First-principles data

According to binary-encounter-Bethe (BEB) theory on Hartree-Fock orbitals with an ωB97M-V threshold, gaseous ZnCl2(py) (name: dichloro(pyridine)zinc) (remark: not checked against measurements) has an electron-impact ionization rate coefficient (Maxwellian electrons, kT = 2 eV) of 4.6e-16 m³/s and an electron-impact ionization rate coefficient (Maxwellian electrons, kT = 3 eV) of 3.9e-15 m³/s.
According to RPBE//rev-vdW-DF2, the reaction Ti(CH3)Cl3* + SiI3* → Ti(CH3)Cl2* + SiClI3* on Si/Ti-terminated C54-TiSi2(131) (axes a < b < c) (remark: the barrier may be far too high, as the top wasn't joined to the reactant; no saddle, as the path falls straight to the products; a reactant or product has no intact minimum) has an energy of the proposed path's top above the separately adsorbed reactants of 1.96 eV.
According to PBEsol, diffusion of the interstitial O along the (111) twin boundary in MnP-type NiSi (remark: not checked against measurements; some host atoms leave their sites in the lowest form) has a migration barrier in the easiest direction minus the bulk's of 1.13 eV and a migration barrier in the easiest direction minus the bulk's, plus the segregation energy of -0.54 eV.
At the rev-vdW-DF2 level, Rh(acac)(cod) adsorbed on Rh(211) precovered with 1.1 acac per nm² (1.78 nm² cell, acac: acetylacetonate, cod: 1,5-cyclooctadiene) shows a C-O bond length within the adsorbate of 1.31 Å, a longest Rh-C bond length within the adsorbate of 2.25 Å and a C-H bond length within the adsorbate of 1.16 Å.
According to HISS, interstitial O near the amorphous-SiO2-on-amorphous-InGaZnO4 interface (model 2) (6.3 Å into the amorphous InGaZnO4 from interface 2, bonded to 1 Ga + 1 In + 1 Zn at charge +2, bonded to 1 Ga + 1 In + 1 Zn at charge -2) (remark: one site in one model; the defect moves or rebonds away from this site; the same calculation in HSE06 missed its lab check) has an effective correlation energy U (charge +1) of 0.33 eV.
According to RPBE at r2SCAN's lattice, the complex formed by a N-for-O substitution and a Na-for-Zn substitution (NO–NaZn) in wurtzite zinc oxide in P6_3mc (charge +4, C1 symmetry, local vibrational mode: the 2nd highest of 5 found about its light atoms, mainly a stretch of O-N) (remark: its lab check passed, but had no case like this; further local modes may be missing) has a harmonic wavenumber of 1206 cm-1.
According to r2SCAN+rVV10, Pca2₁ Hf0.5Zr0.5O2 with 3.12% Sr on cation sites, compensated by vacancies on 1.56% of O sites (ε = -3% (biaxial), (001) film, Zr16Hf15SrO63 SQS supercell, uniform P reversal, spacer and polar layers trading places) has a mean travel of the anions relative to the cations of 0.579 Å and an effective charge of an anion over its travel of -2.07 e.
At the r2SCAN level, a free-standing 3.03 nm thick (111) film of OsAl in Pm-3m (35 atomic layers, both faces Al-terminated) shows a density of states at the Fermi level of 0.710 states/(eV atom).
At the HSE06 on r2SCAN geometries level, an Ni atom dissolved interstitially in amorphous TiO2 (charge state +2, EF at midgap, averaged over the lowest-energy site of each cell) (remark: not checked against measurements; a learned potential made the glass) shows a solution energy (against a free Ni atom) of -5.87 eV.
According to r2SCAN+rVV10, a gain peak (mostly the O-H stretch of OH bonded to two Hf) in the infrared difference spectrum (after less before, reacting groups only, field normal to the surface, 20 cm-1 line width) of the step O-H* + MoO2Cl2 → O-MoO2Cl* + HCl on a-HfO2 (6.7 OH/nm²) (cell covering 1.2 square nanometres) (remark: such values missed their lab check in r2SCAN+rVV10; one small patch, and a learned potential made the glass; the product may have lower forms) has a harmonic wavenumber of 3796 cm-1.
At the PBEsol level, ScN (scandium nitride) in Fm-3m (stretched along [111], otherwise unconstrained) (remark: past the first instability in r2SCAN) shows a true tensile stress (at 10% tensile strain) of 38.8 GPa, a true tensile stress (at 12.5% tensile strain) of 47.4 GPa, a true tensile stress (at 15% tensile strain) of 55.3 GPa, a true tensile stress (at 17.5% tensile strain) of 62.5 GPa, a true tensile stress (at 20% tensile strain) of 68.9 GPa and a true tensile stress (at 22.5% tensile strain) of 74.4 GPa.
According to PBE0-D3(BJ)/SMD//B3LYP-D4, the aqueous cleavage of the Ge-Ge bond of Ge(GeH3)3-GeH3 (a cluster model of germanium) by F⁻ with NH4⁺ (3 further explicit waters, etchant at 1 mol/L, its parts already together, direct path with no adduct) (remark: this method missed its lab check; the change with temperature is unreliable; ωB97M-V's barriers for Ge and SiGe are far above those from measured etch rates) has a log10 of the Eyring rate per bond in s⁻¹ (80 °C, 1 mol/L of preassociated etchant) of -13.8.
According to PBEsol ΔSCF on r2SCAN geometries, the complex formed by a C-for-O substitution and a La-for-Zr substitution (CO–LaZr) in ordered Hf0.5Zr0.5O2 in Pc (polar orthorhombic phase, Hf and Zr in alternate (001) planes, charge +1, on the O site with 2 Hf at 2.13 to 2.25 Å and 2 Zr at 2.13 to 2.26 Å, atom: C with 2 O at 1.50 to 1.52 Å, 2 Hf at 2.15 to 2.38 Å, 1 Zr at 2.47 Å and 1 La at 2.76 Å, part of the defect) (remark: such values missed their lab check) has a core-level C 1s binding-energy shift (relative to C on O's site at charge -2) of 5.37 eV.
According to optB88-vdW//rev-vdW-DF2, H2* on CsCl-structured RuSi(110), Ru/Si-terminated, precovered with 14.4 Si nm⁻² (0.97 nm² of surface per periodic cell) (remark: the same calculation in rev-vdW-DF2 missed its lab check on clean surfaces; it binds differently on the clean surface) has a change in adsorption energy from the clean surface (positive if weaker) of 0.19 eV.
At the r2SCAN-D4/SMD//B3LYP-D4 with 12 explicit outer waters level, the aqueous equilibrium [Cr(C6H5O7)(H2O)3] ⇌ [Cr(C6H5O7)(OH)(H2O)2]⁻ + H⁺ (ligand, in any protonation state: citrate) (remark: the same calculation in ωB97M-V/SMD missed its lab check; the method's mean absolute error on like measurements is 2.6 log units) shows a pKa at 25 °C of 5.8.
At the LAK on r2SCAN geometries level, an O atom (neighbours Ga at 1.88 Å (which has 4 O), Ga at 1.89 Å (4 O), Ga at 2.09 Å (4 O); 2.35 Å from the defect) at an O vacancy with one H 2.5 Å away (charge 0; as H on metal; the missing O was bonded to 3 Ga; the metals nearest to the vacant site are Ga at 1.8 Å, Ga at 1.8 Å, Ga at 2.5 Å, Ga at 3.1 Å and Ga at 3.4 Å) in Ga2O3 with an amorphous structure (remark: not checked against measurements; a learned potential made the glass; this form is never the stable one in HSE06) shows an isotropic ¹⁷O hyperfine coupling of -85.0 MHz, a principal ¹⁷O hyperfine value (smallest in size) of -76.0 MHz, a principal ¹⁷O hyperfine value (middle in size) of -76.0 MHz and a principal ¹⁷O hyperfine value (largest in size) of -104 MHz.